Q: What does rev-vdW-DF2 on r²SCAN+rVV10 geometries give for the reaction Si-O + H2O → Si-OH + H-O of one molecule with one Si-O bond in vitreous CaMgSi2O6 (for cleavage of an individual 1.61 Å Si–O bond chosen for a low-lying transition state, target Si bearing 4 O, departing O shared by 1 Si and 3 Ca at 94°, 105° and 136° to that bond) (remark: barely checked against measurements; a learned potential made the glass; other bonds change too; probably about 0.2 eV too low, to judge by coupled cluster on molecules; the search is unsure in glasses with a metal; the highest of 2 saddles; includes the molecule's move from another atom, where it may react more easily; the attacked bond doesn't fully break)?
A: The E_act with respect to the molecule's most favorable state next to the bond is 0.92 eV.

Q: What does HSE06+D3(BJ)//r²SCAN+rVV10 give for the InP(110)-supported Ag_6 cluster (bare support) (unreacted with the surface) (remark: the same calculation in r2SCAN+rVV10 missed its lab check; a larger cell may hold a lower, longer shape)?
A: The energy of the heaped or upright form less the flat-lying form is 0.01 eV.

Q: What does LAK on r²SCAN geometries give for an O atom (bonded to 2 In and 2 Zn; 3.63 Å from the defect) at an O vacancy (charge +2; the missing O was bonded to 1 In and 3 Zn; nearest metals Zn at 1.9 Å, Zn at 2.1 Å, In at 2.6 Å, Zn at 2.9 Å and Ga at 3.3 Å) in amorphous InGaZnO4 generated with a cooling rate of 270 K/ps (remark: such values missed their lab check; a learned potential made the glass; includes a lasting rearrangement of the glass)?
A: The NQCC C_Q for ¹⁷O is 4.44 MHz.

Q: What does r²SCAN on HSE06 geometries give for the F-H pair (F_O–H_i) in quartz (SiO2) (P3221, trigonal) (charge -1, spin 1/2, about C1 symmetry, nucleus: Si with 3 O at 1.64 to 1.66 Å, 1 H at 1.82 Å and 1 Si at 2.58 Å, with the most spin) (remark: this charge is never the stable one)?
A: The net unpaired spin inside the atomic Voronoi polyhedron is 0.399 electrons.

Task: estimate the DFT (r2SCAN) result for the interstitially C-doped asymmetric Σ75 52.2° (3 -4 0)/(2 -11 10) GB of CsCl-type RuAl (site ranked 1 of 125 by stability with a machine-learned interatomic potential (1 = most stable), 0.75 solute atoms/nm²).
Answer: min. C-Ru interatomic distance, d_min 2.02 Å and Voronoi atomic volume at the carbon solute 10.0 Å^3

Task: estimate the DFT-PBEsol result for ZrO2 in the monoclinic P21/c phase with cation-site fractions of 3.12% La and 3.12% Gd and a compensating O-site vacancy fraction of 1.56% (σ = 0, single SQS configuration, Zr30LaGdO63) (remark: not checked against measurements).
Answer: shortest pseudocubic lattice parameter 5.152 Å, length of the middle pseudocubic axis 5.237 Å and longest pseudocubic lattice constant 5.315 Å

Q: What does hybrid DFT (HSE06) give for interstitial O near the a-HfO2/a-SiO2 interface (1.8 Å into the amorphous HfO2 from interface 2, bonded to 4 Hf at charge +2, bonded to 2 Hf + 1 Si at charge -2) (remark: one site in one model; the defect moves or rebonds away from this site)?
A: The total spin magnetisation in charge state -1 is 1 Bohr magnetons, the d(O–Hf), shortest bond of the O atom, q = -1 is 1.993 Å, the IAO charge of the O atom, charge state -1 is -0.76 e and the largest atomic Hirshfeld spin population, on O, charge state -1 is 0.49 Bohr magnetons.

Q: What does r²SCAN-D4//ωB97X-D3(BJ) give for gaseous PtOF (name: fluorooxoplatinum) (remark: the doublet is spin-contaminated, so the true gap may differ much; a ground state's spin is unsure)?
A: The electronic energy of the doublet relative to the quartet is -0.22 eV.